{"compound": "the second transition state in the aqueous cleavage of the Hf-N bond of Hf(OH)3-NH2 (a cluster model of the oxidised surface of a nitride of Hf) by H2O2 (keeping its O-O bond)", "system": "3 further explicit waters, etchant at 1 mol/L, a path on which the metal first binds the new group; at this point: 2 H transfers", "method": "ωB97M-V/SMD//B3LYP-D4", "Hf-N Wiberg bond order (bond to the leaving group)": 0.33, "charge of the central Hf in Knizia's intrinsic atomic orbital scheme [e]": 1.71, "intrinsic atomic orbital (IAO) charge of the departing nitrogen [e]": -0.80}
{"compound": "second transition state in the aqueous cleavage of the Hf-N bond of Hf(OH)3-NH2 (a cluster model of the oxidised surface of a nitride of Hf) by HF with H3O⁺", "system": "3 further explicit waters, etchant at 1 mol/L, its parts already together, a path on which the metal first binds the new group; at this point: Hf-N breaks", "method": "ωB97M-V/SMD//B3LYP-D4", "Hf-N Wiberg bond order (bond to the leaving group)": 0.08, "charge of the central Hf in Knizia's intrinsic atomic orbital scheme [e]": 1.84, "intrinsic atomic orbital (IAO) charge of the departing nitrogen [e]": -0.84}
{"compound": "the first intermediate in the aqueous cleavage of the Hf-N bond of Hf(OH)3-NH2 (a cluster model of the oxidised surface of a nitride of Hf) by HF2⁻", "system": "3 further explicit waters, etchant at 1 mol/L, a path on which the metal first binds the new group; at this point: with the bond whole and a new group other than water on the metal", "method": "ωB97M-V/SMD//B3LYP-D4", "Hf-N Wiberg bond order (bond to the leaving group)": 0.32, "charge of the central Hf in Knizia's intrinsic atomic orbital scheme [e]": 1.74, "intrinsic atomic orbital (IAO) charge of the departing nitrogen [e]": -0.80, "new-bond Hf–F Wiberg index": 0.61}
{"compound": "the intermediate in the aqueous cleavage of the Hf-N bond of Hf(OH)3-NHHf(OH)3 (a cluster model of the oxidised surface of a nitride of Hf) by HF", "system": "3 further explicit waters, etchant at 1 mol/L, a path on which the metal first binds the new group; at this point: with the bond whole and a new group other than water on the metal", "method": "ωB97M-V/SMD//B3LYP-D4", "Hf-N Wiberg bond order (bond to the leaving group)": 0.45, "charge of the central Hf in Knizia's intrinsic atomic orbital scheme [e]": 1.75, "intrinsic atomic orbital (IAO) charge of the departing nitrogen [e]": -0.99, "new-bond Hf–F Wiberg index": 0.65}